HfSn2 in Cmcm, #63, shear strain of +1.5% between the [001] and [010] directions
functional: PBEsol
reflectance at 589 nm: 58.72 %
refractive index at 589 nm: 4.065
extinction coefficient at 589 nm: 3.707
refractive index at 193 nm: 0.887
extinction coefficient at 193 nm: 2.823

BaSn5 in P6/mmm
functional: PBEsol
remark: doubtful
density of states within about 0.2 eV of the Fermi level: 0.403 states/eV per atom